{"formula": "type-II clathrate Na3Si17", "xc": "r2SCAN", "N(EF) [per eV per atom]": 0.28}